a-InGaZnO4 model prepared by cooling at 270 K/ps, Ga atom (bonded to 4 O at 1.84 to 1.89 Å) (the higher in coupling of 2 such), melt-quench model no. 1, without defects / LAK on r2SCAN geometries (remark: such values missed their lab check; a learned potential made the glass) / ⁷¹Ga QCC (C_Q) 13.7 MHz